* stannite Cu2ZnSiTe4 (I-42m), Al(Si): hybrid DFT (HSE06) transition level above valence band (0/-1) 0.04 eV, transition level below conduction band (0/-1) 1.10 eV